cubic TiSrO3 (space group #221) | r2SCAN meta-GGA | bulk modulus: 190 GPa [measured: bulk modulus 174 GPa (perovskite, isotropic aggregate)]
P4/mbm RbAlF4(001)/P63mc ZnO(10-10) junction | r2SCAN+rVV10 with HSE06 band edges | valence offset (film less substrate): -0.851 eV | conduction offset (film less substrate): 6.29 eV
Fm-3m Rh(111)/I41/amd WB(001) interface | r2SCAN+rVV10 | work of separation: 5.47 J/m² | shortest distance across: 2.14 Å | contact potential: 0.638 eV
MgAl2S4 on WSi2N4 | r2SCAN+rVV10 | binding energy: 16.4 meV/Å² | spacing: 3.34 Å | interface dipole: 0.0322 eV
P3121 GaAsO4(0001)/Fd-3m Si(111) interface | r2SCAN+rVV10 | work of separation: 2.41 J/m² | shortest distance across: 1.63 Å | interface dipole: 1.02 eV
Pm-3m MgAg(110)/P42/nmc ZrO2(001) interface, fit 2 | r2SCAN+rVV10 | shortest distance across: 2.03 Å | interface dipole: 0.344 eV
Fm-3m Rh(110)/P-43m Cu3VS4(110) interface | r2SCAN+rVV10 (remark: this method failed a lab check: work of separation) | work of separation: 2.49 J/m²
Mo0.25W0.75Se2 on PtSe2 | r2SCAN+rVV10 | binding energy: 15.9 meV/Å² | spacing: 3.49 Å | interface dipole: -0.0637 eV